DFT results

[rev-vdW-DF2//r2SCAN+rVV10] otherwise H-covered 4H-SiC(0001) with bilayer steps, reaction SiH2Cl2(g) → SiH2Cl* + Cl* (dissociative adsorption) at two neighbouring atoms of a step's edge (bare C and bare C), 2.62 nm² cell (remark: not checked against measurements): adsorption energy before reaction (negative if bound) = -0.34 eV, reaction energy (from the separated reactants to the product) = -1.80 eV
[r2SCAN+rVV10//rev-vdW-DF2] reaction Mo((CH3)3CN)(NH)* → Mo((CH3)3CNH)N* on Mo/N-terminated β-Mo2N(001) (remark: the same calculation in rev-vdW-DF2 missed its lab check; the program warned about an electronic state): activation barrier from the adsorbed reactant = 2.83 eV
[r²SCAN] zinc-blende SiGe, interstitial tantalum diffusion, an ordered alloy, path: the lowest for long-range travel, charge 0 (remark: a change of spin could lower the barrier; not checked against measurements): lowest principal value of the saddle's elastic dipole less the ground state's orientation average (positive if it expands the crystal) = 7.6 eV, middle principal value of the saddle's elastic dipole less the ground state's orientation average (positive if it expands the crystal) = 7.6 eV, highest principal value of the saddle's elastic dipole less the ground state's orientation average (positive if it expands the crystal) = 9.1 eV
[r2SCAN+rVV10] polar orthorhombic (Pca2_1) ZrO2, Ga on 3.12% of cation sites, Sc on 3.12% of cation sites, compensating O vacancies on 1.56% of O sites, unstressed, disorder represented by a single Zr30GaScO63 quasirandom cell: volume per cation site = 33.78 Å³, mean polar displacement of the anions from their fluorite sites = 0.262 Å
[HSE] ZrO2 (Pca21, #29), lithium substitutional on zirconium (Li_Zr): distance from the Li atom to its nearest neighbour, O (charge +1) = 1.95 Å, displacement of the Li atom from the lattice site (charge +1) = 0.53 Å, distance from the Li atom to its nearest neighbour, O (charge 0) = 1.87 Å, displacement of the Li atom from the lattice site (charge 0) = 0.53 Å, distance from the Li atom to its nearest neighbour, O (charge -1) = 1.95 Å, displacement of the Li atom from the lattice site (charge -1) = 0.33 Å
[PBEsol on HSE06 geometries] nitrided SiO2 on the (0001) and (000-1) faces of 4H-SiC, interstitial H (charge -1; 0.7 Å into the amorphous SiO2 from the interface at the C face (000-1) of 4H-SiC; nearest its centre are H at 0.0 Å, O at 1.0 Å and C at 1.6 Å) in a stack (remark: atoms' shifts narrowly missed their lab check; one small model of the interface; the H stays a proton, with its electrons on the stack's own atoms): initial-state Si 2p binding-energy shift caused by the defect (one atom 3.3 Å from the defect's centre) = -0.35 eV, initial-state O 1s binding-energy shift caused by the defect (one atom 3.4 Å from the defect's centre) = -0.45 eV, initial-state O 1s binding-energy shift caused by the defect (one atom 3.5 Å from the defect's centre) = -0.49 eV
[optB88-vdW//rev-vdW-DF2] reaction Ru(PhEt)(chd)* → Ru(cyclo[C(CH2CH2)CHCHCHCHCH])(chd)* + H* on Ru(10-15), PhEt: ethylbenzene, chd: 1,3-cyclohexadiene (remark: the same calculation in rev-vdW-DF2 missed its lab check; a bond is so stretched that an adsorbate may be little more than its pieces): activation barrier from the adsorbed reactant = 0.60 eV
[BEEF-vdW on rev-vdW-DF2 geometries] clean Mo(110), ordered monolayer of the phosphonic acid C11H25O4P (R-PO(OH)2 → RPO3H* + ½ H2, R = 11-hydroxyundecyl), coverage 4.77 molecules nm⁻², 1 per surface cell (remark: not checked against measurements): reaction energy per molecule (from the uncoated surface and the gas, negative if favourable) = -3.09 eV, work function of the uncoated surface = 4.79 eV
[PBEsol ΔSCF on HSE06 geometries] Al2O3/In0.5Ga0.5As(001) with the substrate ending in a cation plane, In atom (bonded to 3 As at 2.68 to 2.75 Å and 1 In at 3.07 Å; 2.1 Å from the defect's centre; 6.8 Å into the In0.5Ga0.5As from the interface) at an As vacancy (charge +1; 7.9 Å into the In0.5Ga0.5As from the interface) in a stack (remark: atoms' shifts narrowly missed their lab check; one small model of the interface; the alloy is an ordered stand-in): core-level In 3d binding-energy shift (relative to the mean line inside the In0.5Ga0.5As without the defect) = 0.11 eV, initial-state part of the In 3d shift (relative to the mean line inside the In0.5Ga0.5As without the defect) = 0.23 eV, final-state (screening) part of the In 3d shift (relative to the mean line inside the In0.5Ga0.5As without the defect) = -0.12 eV
[HISS] an interstitial H2 molecule in amorphous In-Ga oxide (In:Ga = 1:2), mean over sites beside voids, Fermi level at the conduction band minimum, against H2 gas (remark: a learned potential made the glass; not checked against measurements): formation energy (charge 0, where H2 stays whole) = 0.27 eV
[TASK on r2SCAN geometries] InAs (F-43m) with Sn on 3.12% of the In sites (5.6×10²⁰ cm⁻³), periodic array of neutral dopants, at the undoped r2SCAN+rVV10 lattice, no spin-orbit coupling (remark: the same calculation in HSE06 missed its lab check): rise of the absorption edge (undoped host with as many electrons in rigid bands) = 1.381 eV, optical effective mass (undoped host with as many electrons in rigid bands) = 0.263 m_e, unscreened plasma energy (undoped host with as many electrons in rigid bands) = 1.71 eV
[r²SCAN] melt-quenched amorphous InGaZnO4 (quench rate 3 K/ps), Zn atom (bonded to 4 O at 1.88 to 2.36 Å), pristine structure from quench run 3 (remark: such values missed their lab check; a learned potential made the glass): quadrupole coupling C_Q of ⁶⁷Zn = 39.2 MHz, field-gradient asymmetry η = 0.81
[r2SCAN+rVV10] Zr2Al2O7 in the amorphous state, reaction Al-O + NH3 → Al-NH2 + H-O of one molecule with one Al-O bond, reaction at Al in 5-fold O coordination, cleaving a representative 1.78 Å bond to O that is linked to 2 Al and 1 Zr at 95° and 136° to the cleaved bond (remark: a learned potential made the glass; other bonds change too; the attacked bond doesn't fully break; includes a lasting rearrangement of the glass): zero-point correction to the transition-state energy (relative to the free gas and the empty glass) = 0.04 eV, zero-point correction to the reaction energy (from the free gas and the empty glass) = 0.16 eV
[HSE06 + Boltzmann transport with a constant relaxation time] Li2MgTl (Fm-3m), r2SCAN structure (remark: the same calculation in r2SCAN missed its lab check on Hall coefficients for a constant mean free path): ordinary weak-field Hall coefficient at 295 K (negative if electron-like) = 0.683 ×10⁻¹⁰ m³/C
[transition-state theory on r2SCAN+rVV10] rebonded SB steps on clean Si(001)-(2×1), reaction SiHCl3(g) → SiCl3* + H* (dissociative adsorption) at two neighbouring rebonded atoms at a step's foot (bare Si and bare Si), surface cell area 4.73 nm² (remark: this method missed its lab check on barriers; a structure isn't fully relaxed; the steps were kept buckled, though a level form with spins is lower in some methods): log10 of the rate of crossing the barrier in s⁻¹ (from the gas at 1 Torr, per free site, 400 °C) = 3.9, log10 of the rate of crossing the barrier in s⁻¹ (from the gas at 1 Torr, per free site, 600 °C) = 3.4, log10 of the rate of crossing the barrier in s⁻¹ (from the gas at 1 Torr, per free site, 800 °C) = 3.1, log10 of the rate of crossing the barrier in s⁻¹ (from the gas at 1 Torr, per free site, 1000 °C) = 3.0, log10 of the rate constant of crossing the barrier in s⁻¹ (from the adsorbed state, 400 °C) = 11.6, log10 of the rate constant of crossing the barrier in s⁻¹ (from the adsorbed state, 600 °C) = 11.7
[RPBE on r2SCAN geometries] RuAl (Pm-3m, #221), vanadium on an aluminum site at an antiphase domain boundary lying on (112), R = 1/2[11-1], after in-plane sliding away from the ideal structure (remark: not checked against measurements): segregation energy (on the site nearest the fault plane, negative if bound) = 0.034 eV